{"compound": "gaseous SnCl2Br", "system": "name: bromodichlorotin", "method": "ωB97X-D3(BJ)", "vibrational zero-point energy [eV]": 0.082}